Simulation summary

Q: What does SCAN+rVV10 give for CaGe4O9 (C2) (biaxially strained by +1% in the (010) plane, cell otherwise fixed)?
A: The theoretical band gap is 3.62 eV.

Q: What does PET-OMat-S (machine-learned potential) give for Lu2CoNi3 (R-3m)?
A: The energy of formation is -0.44 eV/atom.

Task: estimate the DFT (LDA) result for ScHAt2 (P6_3/mmc).
Answer: theoretical smallest direct gap 2.025 eV

Task: estimate the DFT-r2SCAN result for wurtzite-derived BeSiN2 (pressurized to 2.5 GPa).
Answer: static permittivity 8.3